Simulation summary

When an In atom (with a share of the trapped electrons; neighbours O at 2.14, 2.18, 2.19 and 2.19 Å; nearest metal Ga at 2.64 Å; 2.55 Å from the defect) at an O vacancy holding one H (charge -1; as H on metal; the missing O was bonded to 1 In, 1 Ga and 2 Zn; nearest metals Zn at 1.7 Å, Ga at 2.0 Å, Zn at 2.3 Å, In at 2.5 Å and Zn at 3.2 Å) in underdense amorphous InGaZnO$_4$ of density 4.75 g/cm³ is calculated with r2SCAN ΔSCF (remark: not checked against measurements; a learned potential made the glass; it may ionize in a larger cell; metals trap two of the electrons, and in HSE06 such forms are almost never as stable as charge +1; without the cell's charged background, about 0.2 eV higher per unit of positive charge), the In 3d core-level binding energy shift relative to the In average in the defect-free film is -1.00 eV.